Computed values

Q: What does Boltzmann equation in r2SCAN give for Rb5TaCu2P4 (P-1, No. 2) (temperature: 300)?
A: The BTE-calculated mean phonon thermal conductivity κ_ph at 300 K using the r²SCAN functional is 0.56 W/(m·K), the lowest directional κ_L at 300 K (r2SCAN, phonon BTE) is 0.43 W/(m·K), the max-to-min anisotropy ratio of the phonon thermal conductivity at 300 K from r²SCAN BTE calculations is 1.74, the mean relative phonon linewidth at 300 K (r2SCAN) is 3.9 % and the r2SCAN coherence fraction κ_C/(κ_P + κ_C) at 300 K is 27 %.

Task: estimate the r2SCAN+rVV10 result for Sr2PdZnSb2 (P-6m2, No. 187).
Answer: cell volume per atom 27.2 Å^3/atom